{"compound": "CdSiN2", "space_group": "Pna2_1, orthorhombic", "system": "C atom occupying a N lattice site", "method": "the study of a defect (r2SCAN, against HSE06's band edges)", "E_f(defect) at EF = (EV + EC)/2 for the most favorable chemical potentials [eV]": 3.64}
{"compound": "LaInSb", "space_group": "P4/nmm, tetragonal", "method": "r2SCAN+rVV10", "enthalpy of formation [eV/atom]": -0.97}